Computed values

With LDA, we obtain for rock salt GaN with Ca on 4.17% of the cation sites and Nb on 2.08% of the cation sites (stress-free, one quasi-random Ga45Ca2NbN48 cell) (remark: not checked against measurements) a lattice constant a of 4.218 Å.